K6O2Se (space group P-31m), (11-20) surface, 13.8 Å film; vdW-DF2 (remark: doubtful: it includes the strain energy of another functional's geometry); γ_surf 0.3 J m-2
CoPtCu (space group P4mm), (110) surface, 3.8 Å slab; EAM (force field); γ_surf 2.4 J m-2